When ordered Ba₀.₅Sr₀.₅Al₀.₅Ga₁.₅O₄ [P3] is calculated with r2SCAN+D4, the formation energy is -2.70 eV/atom. We ran optB88-vdW on AgTlSnCl6 [P312] and found that its formation energy is -1.04 eV/atom. When SrMg₂PtGe [I4mm] is calculated with SG4, the formation energy is -0.59 eV/atom. When In5AlP2As4 [R3] is calculated with DFT (PBEsol), the formation energy is -0.23 eV/atom. We ran SCAN on PbCd₄Te₅ [Imm2] (remark: doubtful: it includes the strain energy of another functional's geometry) and found that its formation energy is -0.40 eV/atom. When Ti₃Pt₃PbSi₂ [Imm2] is calculated with PET-OMat-S (machine-learned potential), the formation energy is -0.79 eV/atom. When CdHg₂Zn₃S₆ [Pmm2] is calculated with PET-OMat-S+D3(BJ) (machine-learned potential), the formation energy is -0.60 eV/atom. We ran PET-OMat-S (machine-learned potential) on Ga2Al2AsBi3 [P3m1] and found that its formation energy is 0.03 eV/atom. We ran MACE-MPA-0 (machine-learned potential) on Hf₄AgC₂S [P6̄m2] and found that its formation energy is -0.95 eV/atom. When ordered In₀.₂₅Ga₀.₂₅Al₀.₅N [Pmm2] is calculated with rev-vdW-DF2 (remark: doubtful: it includes the strain energy of another functional's geometry), the formation energy is -0.91 eV/atom. We ran mBEEF on LaYAuGe [Amm2] and found that its formation energy is -0.97 eV/atom. When Ca2GeSiN4 [I-4] is calculated with DFT (PBEsol), the formation energy is -1.05 eV/atom. When PbZn₃S₄ [I4̄2m] is calculated with PET-MAD-S 1.6 (machine-learned potential), the formation energy is -0.80 eV/atom. We ran DFT (PBEsol) on CaLaCu [Cmcm] and found that its formation energy is -0.07 eV/atom. We ran rev-vdW-DF2 on ZrAl2Si [Cmcm] and found that its formation energy is -0.42 eV/atom. When Mn3Ge [Fm-3m] is calculated with hybrid DFT (HSE06), the formation energy is 0.17 eV/atom. We ran LAK on ordered Al₀.₇₅In₀.₂₅Te [I4̄2m] (remark: doubtful: it includes the strain energy of another functional's geometry) and found that its formation energy is 0.02 eV/atom. We ran MACE-MPA-0 (machine-learned potential) on B19 VPt [Pmma] and found that its formation energy is -0.54 eV/atom. We ran MACE-MPA-0 (machine-learned potential) on VCo₃S₄ [P4̄3m] and found that its formation energy is -0.55 eV/atom. We ran hybrid DFT (HSE06) on Ca₂RhZn₃ [R3̄m] and found that its formation energy is -0.40 eV/atom. We ran PET-MAD-S 1.6+D3(BJ) (machine-learned potential) on In4BP3Sb2 [Cm] and found that its formation energy is -0.14 eV/atom. When InGa3Te2Se2 [R3m] is calculated with PBEsol+D3(BJ) (remark: doubtful: it includes the strain energy of another functional's geometry), the formation energy is -0.31 eV/atom. When ZnBi₂Te [R3m] is calculated with rev-vdW-DF2, the formation energy is -0.10 eV/atom. We ran DFT (r2SCAN) on TaTiW2 [Fm-3m] and found that its formation energy is 0.01 eV/atom. We ran MACE-MPA-0 (machine-learned potential) on SrNiSi [P4/nmm] and found that its formation energy is -0.48 eV/atom. When CaTl₂Te₄ [Cccm] is calculated with DFT (r2SCAN), the formation energy is -0.59 eV/atom. We ran r2SCAN+SOC on SnPb₅Si₂ [I4̄] (remark: doubtful: it includes the strain energy of another functional's geometry) and found that its formation energy is 0.28 eV/atom. When HfRhPtAl [I4̄m2] is calculated with PET-OMat-S (machine-learned potential), the formation energy is -1.02 eV/atom. When Ba3GeS4O [R3m] is calculated with DFT (PBEsol), the formation energy is -1.78 eV/atom. When Pb₂ZnSeTe₂ [I4̄m2] is calculated with DFT (r2SCAN), the formation energy is -0.37 eV/atom. We ran hybrid DFT (HSE06) on YC₆ [R3̄m] and found that its formation energy is -0.06 eV/atom. When Hf2PdTe3Se3 [R3] is calculated with DFT-LDA (remark: doubtful: it includes the strain energy of another functional's geometry), the formation energy is -0.76 eV/atom.